First-principles data

[rev-vdW-DF2] bond scission in SiH₃CH₃* to give CH₃* and SiH₃* on Si-terminated TaSi₂(101̄2) with a pre-existing F adlayer of 15.7 atoms per nm², slab area 1.53 × 10⁻¹⁴ cm² per cell (remark: the layer has a lower arrangement that the search missed; the barrier may be too high, as the path starts above the reactants' lowest state; the surface itself rearranges; counts from the reactant's rearranged layer; the top may be too high, as its layer is in a higher form than the reactant's; the search may have missed a lower arrangement of the layer; may include a further rebuilding of the surface): carbon-silicon distance in the activated complex (bond being broken) = 2.06 angstrom, absolute value of the transition-state imaginary frequency, frozen slab = 148 cm⁻¹, transition-state net Bader charge of the adsorbate = -0.04 e, zero-point energy correction to the forward activation energy = 0.00 eV
[rev-vdW-DF2] dissociation of adsorbed SiCH₂CHCH₂ into adsorbed CH₂CHCH₂ and Si on Co/Si-terminated CoSi₂(110): carbon-silicon distance in the activated complex (bond being broken) = 2.07 angstrom, absolute value of the transition-state imaginary frequency, frozen slab = 152 cm⁻¹, transition-state net Bader charge of the adsorbate = -0.52 e, zero-point energy correction to the forward activation energy = -0.06 eV